Computed values

## monoclinic C4N2H12Br (P2_1/c)
HSE06 results
calculated VBM–CBM gap: 6.17 eV

## tetragonal ordered W0.5Mo0.5Si (P4mm), tantalum-on-molybdenum substitution, sublattice concentration 1/8
r²SCAN+rVV10 results
density of electronic states g(E) within roughly 0.4 eV on either side of the Fermi level: 0.297 states/eV per atom